Calculated properties

| Crystal | Symmetry | System | Method | Remark | Result |
|---|---|---|---|---|---|
| (010)-oriented Nb2Co3Cu surface | Ama2 | film thickness 12.3 Å | r2SCAN meta-GGA | - | surface energy per unit area 2.53 J m⁻² |
| TiAl2Cl8 | C2/c | - | HSE06+D3(BJ) | doubtful | calculated widest gap in the density of states around EF 2.937 eV |
| Y8As4PSe3 | R-3m | neutral missing Y atom (next to 3 As, 1 P and 2 Se), periodic cell with 32 atoms | r²SCAN+rVV10 | - | density of states within about 0.4 eV of the Fermi energy 0.185 states/eV per atom |
| orthorhombic WP2 | - | Pb substituting for W, 1 in every 12 substituted | DFT (PBEsol) | - | substitution energy 5.45 eV |
| MoPt6Ni5 | Cmmm | neutral antisite Pt on the Ni sublattice (site 3 of 3), 36-atom supercell, referenced to the pure elements | r2SCAN meta-GGA | - | defect formation enthalpy ΔHf 0.20 eV |
| Pd3Au4 | Immm | (010) surface, 9.8 Å film | HSE06 hybrid DFT | doubtful: it includes the strain energy of another functional's geometry | surface energy per unit area 1.33 J m⁻² |
| Ta2V2GeSi | P4mm | Al substituting for Ge, 1 in every 4 substituted | DFT (PBEsol) | - | density of states within about 0.4 eV of the Fermi energy 0.524 states/eV per atom |
| Ti2NbPd8 | P-1 | - | r2SCAN meta-GGA | - | density of states within about 0.4 eV of the Fermi energy 0.546 states/eV per atom |
| ScGe3 | Cmcm | neutral missing Ge atom (site 2 of 3), periodic cell with 32 atoms | DFT (PBEsol) | - | density of states within about 0.4 eV of the Fermi energy 0.399 states/eV per atom |
| (010)-oriented La3Pd3Ge surface | Imm2 | film thickness 8.6 Å | r2SCAN meta-GGA | - | density of states within about 0.2 eV of the Fermi energy 0.688 states/eV per atom |
| ZrIrPtZn | I-4m2 | Nb substituting for Zr, 1 in every 8 substituted | r2SCAN meta-GGA | - | density of states within about 0.4 eV of the Fermi energy 0.310 states/eV per atom |
| (001)-oriented TaIrSi surface | Pnma | film thickness 10.9 Å | r²SCAN+D3(BJ) | - | surface energy per unit area 3.57 J m⁻² |